Simulation summary

Within DFT (r2SCAN), tetragonal ZrNbCu(1 1 0) [P4/nmm] is found to have a work function φ of 4.2 eV.
monoclinic HfTa<sub>3</sub>N<sub>6</sub>(0 1 3) [P2<sub>1</sub>/m] was studied in DFT (r2SCAN), where its work function φ equals 4.3 eV.